Computed values

r²SCAN+rVV10 predicts that Tl2SiSe3 (space group P-1) has a bulk over shear modulus of 2.43, a longitudinal sound speed of 2.27 km/s, a transverse sound speed of 1.17 km/s, a mean sound speed of 1.31 km/s, a Debye temperature of 128 K and a minimum lattice thermal conductivity of 0.28 W/(m K). r2SCAN meta-GGA gives In2GaSn (space group P4/mmm) a resistivity times mean free path along worst axis of 8.29 ×10⁻¹⁶ Ω m².